Calculations on MoPO4 (Cmcm) with r²SCAN yield a net magnetic moment of 0.00 μB/atom. With GGA-PBE, we obtain for BaCaPb (Pnma) a net magnetic moment of 0.00 μB/atom. Calculations on MoSi2 (P6_222) with GGA-PBE yield a net magnetic moment of 0.00 μB/atom. With r²SCAN, we obtain for MnSbSc (P-62m) a net magnetic moment of 0.99 μB/atom. Calculations on Fe2SiSe4 (Pnma) with r²SCAN yield a net magnetic moment of 0.00 μB/atom. With r2SCAN+U, we obtain for SrLaNiRuO6 (R3) a net magnetic moment of 0.00 μB/atom. Calculations on Cd17Sr2 (R-3m) with r²SCAN yield a net magnetic moment of 0.00 μB/atom. Calculations on BiLiS2 (Fd-3m) with GGA-PBE yield a net magnetic moment of 0.00 μB/atom.